Ho2 O11 Te4 (C2/c, #15) | r2SCAN meta-GGA | heat of formation -2.01 eV atom⁻¹
H4 In3 O8 Tl1 (P-1, #2) | HSE06+D3 | heat of formation -1.31 eV atom⁻¹
ordered Na0.5Li0.5VMoO6 (C2/m, #12) | r2SCAN+rVV10 (remark: the magnetic order is undecided) | net magnetic moment μ 0.02 μB/atom
Mg1 N1 Ni3 (Pm-3m, #221) | r2SCAN meta-GGA | volume 10.8 Å³/atom
OsBr3 (P63/mcm) | r2SCAN+D3 (remark: the magnetic order is undecided) | net magnetic moment μ 0.05 μB/atom
Nb4 O12 Sr3 (Im-3, #204) | r2SCAN meta-GGA | mass per unit volume 5.37 g/cm^3 | formation energy with respect to competing phases 2 meV per atom | cohesive energy 6.56 eV atom⁻¹ | total density of states (TDOS) at E_F 0.20 per eV per atom
C8 K1 Nb12 Se8 (P63/mmc, #194) | r2SCAN meta-GGA | elastic shear modulus 36 GPa | Young's modulus E 90 GPa
Na1 S3 Y2 (0001) surface (P-3m1, #164) | DFT (PBEsol) | specific surface energy 0.57 J/m^2
Cu4 Pt8 Y1 (001) surface (I4/mmm, #139) | r2SCAN meta-GGA | electron work function 4.89 eV
Ag2 S1 (Fd-3m, #227) | r2SCAN meta-GGA | elastic shear modulus 11 GPa | Young's modulus E 32 GPa
Co1 Nb4 Te4 (I4/m, #87) | DFT-LDA | elastic shear modulus 33 GPa | Young's modulus E 87 GPa
Cu1 Te1 (P-3m1, #164) | r2SCAN+D4 | mass per unit volume 6.73 g/cm^3 | total density of states (TDOS) at E_F 0.53 per eV per atom; vs experiment: Cu1 Te1 (Pmmn): density 7.1 g/cm³
Pd1 S1 Sn1 (Pca21, #29) | r2SCAN meta-GGA | net magnetic moment μ 0.00 μB/atom
Ag2PbMgS4 (I-4) | r2SCAN meta-GGA | heat of formation -0.53 eV atom⁻¹
ScTaMn2Ni8 (P-4m2) | r2SCAN meta-GGA | largest atomic magnetic moment 3.90 μB | saturation magnetisation μ_0M_s 0.78 T | abs(P(E_F)) 38 % | magnetic energy difference ΔE = E_other − E_FM (lowest-energy other order) 89 meV per magnetic atom
Ba1 Fe1 O2 (P42/mmc, #131) | r2SCAN+U | formation energy with respect to competing phases 29 meV per atom
Al31 Ir32 Zn1 (Im-3m, #229) | r2SCAN meta-GGA | mass per unit volume 13.66 g/cm^3 | formation energy with respect to competing phases 0 meV per atom | cohesive energy 6.35 eV atom⁻¹ | total density of states (TDOS) at E_F 0.17 per eV per atom
As1 O25 Ta9 (I-4, #82) | r2SCAN meta-GGA | mass per unit volume 7.41 g/cm^3 | formation energy with respect to competing phases -18 meV per atom | cohesive energy 7.09 eV atom⁻¹
Mg2 Tm1 (P63/mmc, #194) | r2SCAN meta-GGA | volume 25.1 Å³/atom
Gd4 Hf2 Ni1 O12 (P-1, #2) | r2SCAN meta-GGA | largest atomic magnetic moment 6.82 μB | saturation magnetisation μ_0M_s 0.00 T | magnetic energy difference ΔE = E_other − E_FM (lowest-energy other order) -3 meV per magnetic atom
Li3SrSiO3N (P-1) | an estimate of Ce³⁺'s light (r2SCAN+U ΔSCF and a learned potential's force constants) | estimated Stokes shift for trivalent cerium 0.40 eV | est. emission FWHM per band (Ce³⁺ doublet, 300 K) 252 meV
Ir1 O6 Y2 (P21/c, #14) | HSE06 hybrid DFT | computed smallest valence-to-conduction band separation at the same k-point 1.85 eV
As2 O6 Zn3 (Pbam, #55) | r2SCAN meta-GGA | E_ST (electron) 0.48 eV | self-trapped electron level depth 2.49 eV | energy level below the CBM of an electron self-trapped on Zn 0.00 eV
BaVO2(PO4) (P21/c), (011) surface | r2SCAN meta-GGA | specific surface energy 0.59 J/m^2